Computed values

## amorphous mixed oxide of indium, gallium and zinc in the atomic proportions 3:1:1, O atom (bonded to 2 In and 2 Ga at 1.90 to 2.62 Å), defect-free, quenched sample 7
r2SCAN with semicore states results
remark: such values missed their lab check; a learned potential made the glass
¹⁷O QCC (C_Q): 4.80 MHz

## amorphous mixed oxide of indium, gallium and zinc in the atomic proportions 1:1:4, O atom (bonded to 2 Ga and 2 Zn; 3.80 Å from the defect) at an O vacancy with one H 3.0 Å away (charge -1; as H on metal; the missing O was bonded to 1 In and 2 Zn; the metals nearest to the vacant site are In at 1.5 Å, Zn at 1.7 Å, Zn at 2.6 Å, Ga at 3.1 Å and Zn at 3.1 Å)
r2SCAN results
remark: such values missed their lab check; a learned potential made the glass; metals trap two of the electrons, and in HSE06 such forms are almost never as stable as charge +1
¹⁷O QCC (C_Q): -2.59 MHz
quadrupolar asymmetry: 0.55

## amorphous In-Ga oxide (In:Ga = 3:1), O atom (bonded to 3 In and 1 Ga; 3.78 Å from the defect) at an O vacancy holding two H (charge 0; as two H on metals; the missing O was bonded to 3 In and 1 Ga; nearest metals In at 2.1 Å, Ga at 2.2 Å, In at 2.3 Å, In at 2.4 Å and In at 3.3 Å)
r2SCAN results
remark: such values missed their lab check; a learned potential made the glass
¹⁷O QCC (C_Q): 1.74 MHz
quadrupolar asymmetry: 0.55

## amorphous mixed oxide of indium, gallium and zinc in the atomic proportions 3:2:1, O atom (bonded to 2 In and 1 Ga; to 3 In and 1 Ga without the defect; 3.04 Å from the defect) at an O vacancy holding one H (charge -1; as H on metal; the missing O was bonded to 2 In and 1 Ga; nearest metals Ga at 1.7 Å, In at 1.8 Å, In at 2.2 Å, Ga at 3.1 Å and Ga at 3.4 Å)
HSE06 on r2SCAN geometries results
remark: such values missed their lab check; a learned potential made the glass; it may ionize in a larger cell; metals trap two of the electrons, and in HSE06 such forms are almost never as stable as charge +1
¹⁷O QCC (C_Q): 4.54 MHz

## amorphous Ga-Zn oxide (Ga:Zn = 2:1), O atom (bonded to 2 Ga and 1 Zn; 3.19 Å from the defect) at an O vacancy (charge +2; the missing O was bonded to 2 Ga and 1 Zn; nearest metals Ga at 1.9 Å, Ga at 2.0 Å, Zn at 2.0 Å, Zn at 3.2 Å and Ga at 3.3 Å)
HSE06 on r2SCAN geometries results
remark: such values missed their lab check; a learned potential made the glass; includes a lasting rearrangement of the glass
¹⁷O QCC (C_Q): 5.10 MHz

## amorphous In2O3, O atom (bonded to 3 In at 2.01 to 2.11 Å), defect-free, quenched sample 7
LAK on r2SCAN geometries results
remark: such values missed their lab check; a learned potential made the glass
¹⁷O QCC (C_Q): 4.60 MHz

## amorphous In-Ga-Zn oxide (In:Ga:Zn = 2:3:1), O atom (bonded to 2 Ga and 1 Zn; 2.57 Å from the defect) at interstitial H (charge -1; as H on metal; nearest metals Ga at 1.7 Å, Zn at 1.8 Å, Ga at 2.7 Å, Ga at 3.1 Å and In at 3.2 Å)
HSE06 on r2SCAN geometries results
remark: such values missed their lab check; a learned potential made the glass; usually not the lowest form at this charge
¹⁷O QCC (C_Q): 5.78 MHz

## amorphous gallium zinc oxide with an atomic Ga:Zn ratio of 5:1, O atom (bonded to 2 Ga; to 2 Ga and 1 Zn without the defect; 3.59 Å from the defect) at an O vacancy (charge 0; the missing O was bonded to 2 Ga and 1 Zn; nearest metals Ga at 1.4 Å, Ga at 1.6 Å, Zn at 2.3 Å, Ga at 2.8 Å and Ga at 3.2 Å)
HSE06 on r2SCAN geometries results
remark: such values missed their lab check; a learned potential made the glass
¹⁷O QCC (C_Q): -4.86 MHz

## amorphous mixed oxide of indium, gallium and zinc in the atomic proportions 2:1:3, O atom (bonded to 4 In; 3.09 Å from the defect) at an O vacancy (charge 0; the missing O was bonded to 3 In and 1 Zn; nearest metals In at 1.7 Å, Zn at 1.9 Å, In at 2.5 Å, In at 2.6 Å and In at 3.2 Å)
r2SCAN results
remark: such values missed their lab check; a learned potential made the glass; includes a lasting rearrangement of the glass
¹⁷O QCC (C_Q): -1.41 MHz
quadrupolar asymmetry: 0.80

## amorphous mixed oxide of indium, gallium and zinc in the atomic proportions 1:2:1, O atom (bonded to 1 In and 3 Zn; 3.35 Å from the defect) at interstitial H (charge -1; as a hydroxyl; nearest metals Zn at 2.3 Å, Ga at 2.6 Å, In at 2.7 Å, In at 2.7 Å and In at 2.8 Å)
LAK on r2SCAN geometries results
remark: such values missed their lab check; a learned potential made the glass; metals trap two of the electrons, and in HSE06 such forms are almost never as stable as charge +1; includes a lasting rearrangement of the glass
¹⁷O QCC (C_Q): -1.73 MHz

## amorphous Ga-Zn oxide (Ga:Zn = 1:5), O atom (bonded to 1 Ga and 3 Zn; 3.93 Å from the defect) at interstitial H (charge -1; as H on metal; nearest metals Zn at 1.6 Å, Zn at 1.8 Å, Zn at 3.0 Å, Zn at 3.0 Å and Zn at 3.2 Å)
HSE06 on r2SCAN geometries results
remark: such values missed their lab check; a learned potential made the glass; usually not the lowest form at this charge; the sign means little, as η is near 1
¹⁷O QCC (C_Q): 2.64 MHz

## amorphous InGaZnO4 quenched at 270 K/ps, O atom (bonded to 3 Ga; 3.56 Å from the defect) at an O vacancy with one H 2.7 Å away (charge -1; as H on metal; the missing O was bonded to 1 In, 1 Ga and 1 Zn; the metals nearest to the vacant site are In at 1.3 Å, Ga at 1.6 Å, Zn at 2.7 Å, In at 3.1 Å and Ga at 3.4 Å)
HSE06 on r2SCAN geometries results
remark: such values missed their lab check; a learned potential made the glass; metals trap two of the electrons, and in HSE06 such forms are almost never as stable as charge +1
¹⁷O QCC (C_Q): 6.39 MHz

## amorphous mixed oxide of indium, gallium and zinc in the atomic proportions 5:1:3, O atom (bonded to 1 Ga and 3 Zn; 3.11 Å from the defect) at interstitial H (charge -1; as a hydroxyl; nearest metals Zn at 2.4 Å, Zn at 2.5 Å, In at 2.7 Å, In at 3.0 Å and Zn at 3.1 Å)
LAK on r2SCAN geometries results
remark: such values missed their lab check; a learned potential made the glass; it may ionize in a larger cell; metals trap two of the electrons, and in HSE06 such forms are almost never as stable as charge +1
¹⁷O QCC (C_Q): -1.91 MHz

## amorphous indium zinc oxide with an atomic In:Zn ratio of 1:5, O atom (bonded to 4 Zn; 3.78 Å from the defect) at an O vacancy (charge 0; the missing O was bonded to 1 In and 3 Zn; nearest metals Zn at 1.6 Å, Zn at 2.1 Å, Zn at 2.3 Å, In at 2.6 Å and Zn at 3.3 Å)
r2SCAN results
remark: such values missed their lab check; a learned potential made the glass
¹⁷O QCC (C_Q): 1.32 MHz
quadrupolar asymmetry: 0.78

## amorphous mixed oxide of indium, gallium and zinc in the atomic proportions 1:3:6, O atom (bonded to 5 Zn; to 4 Zn without the defect; 3.12 Å from the defect) at an O vacancy (charge 0; the missing O was bonded to 1 Ga and 2 Zn; nearest metals Zn at 1.3 Å, Ga at 1.6 Å, Ga at 2.8 Å, Zn at 2.9 Å and Zn at 3.4 Å)
HSE06 on r2SCAN geometries results
remark: such values missed their lab check; a learned potential made the glass
¹⁷O QCC (C_Q): 1.19 MHz

## amorphous mixed oxide of indium, gallium and zinc in the atomic proportions 1:4:1, O atom (bonded to 1 In and 2 Ga at 1.84 to 2.39 Å), defect-free, quenched sample 3
r2SCAN with semicore states results
remark: such values missed their lab check; a learned potential made the glass
¹⁷O QCC (C_Q): -5.23 MHz

## amorphous mixed oxide of indium, gallium and zinc in the atomic proportions 10:1:1, O atom (bonded to 4 In; 3.35 Å from the defect) at an O vacancy (charge +2; the missing O was bonded to 4 In; nearest metals In at 2.1 Å, In at 2.2 Å, In at 2.5 Å, In at 2.7 Å and In at 3.0 Å)
HSE06 on r2SCAN geometries results
remark: such values missed their lab check; a learned potential made the glass; includes a lasting rearrangement of the glass
¹⁷O QCC (C_Q): 2.06 MHz

## amorphous indium gallium oxide with an atomic In:Ga ratio of 1:5, O atom (bonded to 3 Ga; 3.68 Å from the defect) at interstitial H (charge +1; as a hydroxyl; nearest metals Ga at 2.4 Å, Ga at 2.5 Å, In at 2.5 Å, Ga at 2.7 Å and Ga at 3.3 Å)
HSE06 on r2SCAN geometries results
remark: such values missed their lab check; a learned potential made the glass
¹⁷O QCC (C_Q): 7.03 MHz

## amorphous indium gallium oxide with an atomic In:Ga ratio of 1:1, O atom (neighbours Ga at 1.83 Å (which has 4 O), Ga at 1.88 Å (4 O), In at 2.18 Å (6 O); 2.45 Å from the defect) at interstitial H (charge -1; as H on metal; nearest metals Ga at 1.5 Å, Ga at 2.6 Å, Ga at 2.9 Å, In at 2.9 Å and Ga at 3.0 Å)
HSE06 on r2SCAN geometries results
remark: such values missed their lab check; a learned potential made the glass; usually not the lowest form at this charge; includes a lasting rearrangement of the glass
¹⁷O QCC (C_Q): 4.63 MHz
quadrupolar asymmetry: 0.56

## amorphous indium gallium oxide with an atomic In:Ga ratio of 2:1, O atom (bonded to 3 Ga at 1.85 to 2.02 Å), defect-free, quenched sample 3
LAK on r2SCAN geometries results
remark: such values missed their lab check; a learned potential made the glass
¹⁷O QCC (C_Q): 3.73 MHz

## amorphous In-Ga oxide (In:Ga = 1:2), O atom (bonded to 1 In and 2 Ga at 1.86 to 2.06 Å), defect-free, quenched sample 4
LAK on r2SCAN geometries results
remark: such values missed their lab check; a learned potential made the glass
¹⁷O QCC (C_Q): 4.10 MHz

## amorphous In-Ga-Zn oxide (In:Ga:Zn = 2:1:2), O atom (bonded to 3 In and 1 Ga; 2.70 Å from the defect) at interstitial H (charge -1; as H on metal; nearest metals In at 1.8 Å, In at 2.2 Å, Ga at 2.7 Å, Zn at 2.8 Å and Ga at 2.9 Å)
LAK on r2SCAN geometries results
remark: such values missed their lab check; a learned potential made the glass; usually not the lowest form at this charge
¹⁷O QCC (C_Q): -2.55 MHz

## amorphous indium zinc oxide with an atomic In:Zn ratio of 1:2, O atom (bonded to 2 In and 1 Zn at 2.00 to 2.12 Å), defect-free, quenched sample 7
LAK on r2SCAN geometries results
remark: such values missed their lab check; a learned potential made the glass; the sign means little, as η is near 1
¹⁷O QCC (C_Q): 2.95 MHz

## amorphous mixed oxide of indium, gallium and zinc in the atomic proportions 1:3:2, O atom (bonded to 3 Ga and 1 Zn; to 2 Ga and 1 Zn without the defect; 3.77 Å from the defect) at interstitial H (charge +1; as a hydroxyl; nearest metals Ga at 2.4 Å, Zn at 2.6 Å, In at 3.0 Å, Ga at 3.1 Å and Zn at 3.3 Å)
LAK on r2SCAN geometries results
remark: such values missed their lab check; a learned potential made the glass
¹⁷O QCC (C_Q): 2.78 MHz